According to DFT (r2SCAN), a rhenium(VII) oxide(11-23) slab [R-3] has a surface energy σ of 0.1 J/m2.
At the r²SCAN+U level, an Al3VO6(1-10) slab [P-1] shows a valence band maximum below the vacuum level of 4.9 eV.